post-reactive complex for ReF6 + Al(CH3)2Cl → ReClF5 + Al(CH3)2F (ligand exchange, gas phase), doublet by ωB97X-D3(BJ) → interatomic distance R(Re-F) for the bond cleaved during the reaction 2.08 Å, Mayer bond order (MBO) of the Re–F bond cleaved during the reaction 0.47, interatomic distance R(Al-Cl) for the bond cleaved during the reaction 3.84 Å, Mayer bond order (MBO) of the Al–Cl bond cleaved during the reaction 0.00, r(Re–Cl) for the bond made in the reaction 2.23 Å, Re-Cl Mayer bond order (bond formed by the reaction) 1.26
the gas-phase abstraction ReF6 + CH3 → ReF5 + CH3F by ωB97X-D3(BJ) → r(Re–F) of the reacting bond in the first reactant 1.82 Å, Mayer bond index for the Re-F bond that reacts in the first reactant 1.07, Hirshfeld partial charge on the Re atom of the first reactant 0.92 e